First-principles data

BaTiGe2O7 (C2) (at 300 K) was studied in DFT (r2SCAN), where its median free path (heat carriers) equals 8.6 nm, its median speed (heat carriers) equals 2.7 km/s and its median lifetime (heat carriers) equals 3.3 ps.
Within DFT (r2SCAN), ilmenite MgTiO3 is found to have a mean on site force constant (Mg) of 159 N/m, a mean on site force constant (Ti) of 405 N/m and a mean on site force constant (O) of 223 N/m.
Co2MnGe (Fm-3m, No. 225) was studied in DFT (r2SCAN), where its rms displacement along one axis at 0 K (Co) equals 0.038 Å, its rms displacement along one axis at 0 K (Mn) equals 0.038 Å and its rms displacement along one axis at 0 K (Ge) equals 0.036 Å.
Cs3(BH4)(B12H12) (P23, No. 195) was studied in hybrid DFT (HSE06), where its electronic permittivity equals 2.35, its refractive index equals 1.53, its birefringence equals 0.000, its reflectance below the gap equals 0.044 and its electronic polarisability equals 35.1 Å³ per formula unit.
ZnSeO3 (Pbca, No. 61) was studied in DFT (r2SCAN), where its compliances at 0 K (S11) equals 14.3 1/TPa, its compliances at 0 K (S22) equals 10.4 1/TPa, its compliances at 0 K (S33) equals 23.3 1/TPa, its compliances at 0 K (S12) equals -6.59 1/TPa, its compliances at 0 K (S13) equals -1.18 1/TPa and its compliances at 0 K (S23) equals -4.89 1/TPa.
Within r2SCAN+U and HSE06, AlTiO3 (P1) is found to have a largest shear thickness coupling k2 of 1.3 %, a largest clamped film e31f of 0.65 C/m² and a largest harvesting figure of 3.3 GPa.
Within r2SCAN+rVV10, pilsenite (Bi4Te3) (R-3m) is found to have a vibrational free energy (50 K) of 12 meV/atom, a vibrational free energy (100 K) of 2 meV/atom, a vibrational free energy (200 K) of -33 meV/atom, a vibrational free energy (298 K) of -81 meV/atom, a vibrational free energy (600 K) of -273 meV/atom and a vibrational free energy (1000 K) of -587 meV/atom.
Sc4As3Te (Cmmm) was studied in DFT (r2SCAN), where its rms displacement along one axis at 0 K (Sc) equals 0.047 Å, its rms displacement along one axis at 0 K (As) equals 0.039 Å and its rms displacement along one axis at 0 K (Te) equals 0.035 Å.